Within hybrid DFT (HSE06), tetragonal Pb4HfTiO8 [P-4b2, #117] (wavelength: 589) is found to have a n(589 nm, HSE06) of 2.27 and a double refraction at 589 nm calculated from HSE06 hybrid-functional bands of 0.017. orthorhombic LiInTi2O6 [Pmc21, #26] (wavelength: 589) was studied in hybrid DFT (HSE06), where its n(589 nm, HSE06) equals 2.20 and its double refraction at 589 nm calculated from HSE06 hybrid-functional bands equals 0.050. monoclinic Cu4Mg2HfTiO8 [C2, #5] (wavelength: 589) was studied in hybrid DFT (HSE06), where its n(589 nm, HSE06) equals 2.25 and its double refraction at 589 nm calculated from HSE06 hybrid-functional bands equals 0.170. Within hybrid DFT (HSE06), BeS2 [Pa-3] (wavelength: 589) is found to have a n(589 nm, HSE06) of 2.88 and a double refraction at 589 nm calculated from HSE06 hybrid-functional bands of 0.000. orthorhombic ScSbO4 [Cmmm, #65] (wavelength: 589) was studied in hybrid DFT (HSE06), where its n(589 nm, HSE06) equals 1.94 and its double refraction at 589 nm calculated from HSE06 hybrid-functional bands equals 0.138.